Computed values

Crystal; Space group; Case; Theory; Remark; Result
niobium cobalt germanide NbCoGe; Pnma; -; r2SCAN; -; electronic DOS in a window of about ±0.4 eV centered on the Fermi energy 0.540 states/eV per atom
NpAlGa intermetallic; P6/mmm; +3.6% biaxial strain parallel to (0001), zero out-of-plane strain; optB86b-vdW; -; "electronic DOS in a window of about ±0.4 eV centered on the Fermi energy 1.564 states/eV per atom; spin polarization near EF 41.06 %; largest atomic spin magnetic moment 3.736 μ_B"
rhodium germanide RhGe4; P3_121; -; PBEsol; doubtful: the average over energy may be far from the value at the Fermi level itself, and can even change the other way; electronic DOS in a window of about ±0.4 eV centered on the Fermi energy 0.277 states/eV per atom
tantalum cobalt telluride TaCoTe2; P2_1/c; -; rev-vdW-DF2; -; electronic DOS in a window of about ±0.4 eV centered on the Fermi energy 0.753 states/eV per atom
copper vanadium oxide CuVO3; Im-3; -2% (001) biaxial strain; r2SCAN; -; "electronic DOS in a window of about ±0.4 eV centered on the Fermi energy 0.469 states/eV per atom; mean in-plane stress σ∥ (positive = tensile) -10.50 GPa"
Mg5Ag6Pb; Immm; -; r2SCAN; -; "electronic DOS in a window of about ±0.4 eV centered on the Fermi energy 0.253 states/eV per atom; GH 24.00 GPa; E_VRH 64.31 GPa; VRH Poisson's ratio 0.340; longitudinal acoustic velocity (polycrystalline average) 3.721 km s⁻¹; isotropic aggregate VS 1.832 km s⁻¹"
Ta2MoWSi2C6; Cm; +2.4% biaxial strain parallel to (001), zero out-of-plane strain; vdW-DF-cx; -; electronic DOS in a window of about ±0.4 eV centered on the Fermi energy 0.445 states/eV per atom
Ta12Os3Ir; I4/mmm; -; BEEF-vdW; -; electronic DOS in a window of about ±0.4 eV centered on the Fermi energy 0.568 states/eV per atom
Zr3TaSe8; P2/m; -; r2SCAN; -; electronic DOS in a window of about ±0.4 eV centered on the Fermi energy 0.289 states/eV per atom
Ta2MnPd9 intermetallic; I4/mmm; -1.2% [100] uniaxial strain; HSE06; not the ground state; "electronic DOS in a window of about ±0.4 eV centered on the Fermi energy 0.358 states/eV per atom; spin polarization near EF 14.07 %; largest atomic spin magnetic moment 4.555 μ_B; applied uniaxial stress (σ > 0 for tension) -3.313 GPa"
ordered Ta1.5Nb0.5Mo; I4/mmm; -0.5% (001) biaxial strain; SG4; -; "electronic DOS in a window of about ±0.4 eV centered on the Fermi energy 0.973 states/eV per atom; strain-induced change in total energy 1.018 meV per atom; mean in-plane stress σ∥ (positive = tensile) -1.688 GPa"
strontium bismuth selenide Sr2Bi2Se7; Imma; -; r2SCAN; -; electronic DOS in a window of about ±0.4 eV centered on the Fermi energy 0.278 states/eV per atom
MnPtCu2; I4/mmm; spins parallel; AM05; -; "electronic DOS in a window of about ±0.4 eV centered on the Fermi energy 0.423 states/eV per atom; spin polarization near EF -6.57 %; largest atomic spin magnetic moment 3.560 μ_B"
W4IrRhAl6 intermetallic; P-3m1; -; LDA; -; electronic DOS in a window of about ±0.4 eV centered on the Fermi energy 0.426 states/eV per atom
YRh4Si6; I-42m; -; rSCAN; -; electronic DOS in a window of about ±0.4 eV centered on the Fermi energy 0.288 states/eV per atom
iron nickel silicide Fe5Ni4Si3; Imm2; -; optPBE-vdW; -; "electronic DOS in a window of about ±0.4 eV centered on the Fermi energy 0.864 states/eV per atom; spin polarization near EF -44.89 %; largest atomic spin magnetic moment 2.584 μ_B"